LaYAl2O6 (space group Imm2), +1% biaxial strain in the (001) plane by DFT-PBE => lattice constant a 5.394 Å, lattice constant b 7.628 Å, lattice constant c 5.329 Å, density 5.722 g/cm³, mean distance to the nearest neighbour 2.005 Å, shortest distance from O to its first shell of neighbours 1.919 Å
InGaAl4Sb6 (space group P3m1), (0001)-plane biaxial strain: -0.8% by DFT-PBE => lattice constant a 4.416 Å, lattice constant c 21.88 Å, density 4.596 g/cm³, mean distance to the nearest neighbour 2.701 Å, shortest distance from Sb to its first shell of neighbours 2.682 Å, longest distance from Sb to its first shell of neighbours 2.854 Å